Computed values

C<sub>3</sub>N in No. 65, neutral C-on-N antisite defect, supercell of 32 atoms
functional: LDA
remark: doubtful: differences from other cells or methods may come from unequal k-meshes, smearings or other settings
largest spin moment on one atom: 0.000 μB

Na3LiWO5 in P-1, neutral W-on-Na antisite (site 2 of 3), 40-atom cell
functional: r2SCAN
remark: doubtful: differences from other cells or methods may come from unequal k-meshes, smearings or other settings
largest spin moment on one atom: 0.980 μB